Calculated properties

When an Al substitutional on Cd (site 7 of 8) in ordered CdS0.625Se0.375 in P3m1 (12.5% Al) is calculated with r²SCAN+rVV10, the theoretical widest gap near the Fermi level is 0.388 eV and the theoretical gap between filled and empty levels is 0.000 eV. We ran HSE on a neutral Ge interstitial in Ba2ZnGe2O7 in P-421m (24-atom cell) and found that its theoretical widest gap near the Fermi level is 3.282 eV and its theoretical gap between filled and empty levels is 3.282 eV. When neutral C on the Si site (site 2 of 2) in ordered Ge0.5Si0.5C in P3m1 (32-atom cell) is calculated with HSE, the theoretical widest gap near the Fermi level is 2.039 eV and the theoretical gap between filled and empty levels is 2.039 eV. We ran HSE06@PBE on LiAlH4 (LAH) in I41/a and found that its theoretical widest gap near the Fermi level is 4.902 eV and its theoretical gap between filled and empty levels is 4.902 eV.